DFT results

formula; symmetry; system; method; WF [eV]
ScPd6Ga2; C2/m; (110) surface, 7.7 Å film; HISS; 4.5
tetragonal CrRh (1 1 0); P4/mmm; d_slab = 5.5 Å; BLYP; 4.4